DFT results

When the initial uptake of bis(cyclopentadienyl)ruthenium with no inhibitor on clean Ru(0001) vs. amorphous Al2O3 with 7.2 OH/nm² (precursor at 10 Pa) is calculated with transition-state theory on rev-vdW-DF2//r2SCAN+rVV10 (no better than guessing on published processes) (remark: this method missed its lab check on sticking probabilities; first steps on ideal surfaces, not a film's selectivity; one patch of a glass that a learned potential made; the slab has a lower form; this approach missed its lab check on selectivity; uptake on Ru(0001) may be too high), the base-10 logarithm of the uptake rate on Ru(0001) relative to Al2O3 at 150 °C is 20.2, the base-10 logarithm of the uptake rate on Ru(0001) relative to Al2O3 at 250 °C is 17.2 and the base-10 logarithm of the uptake rate on Ru(0001) relative to Al2O3 at 350 °C is 15.2.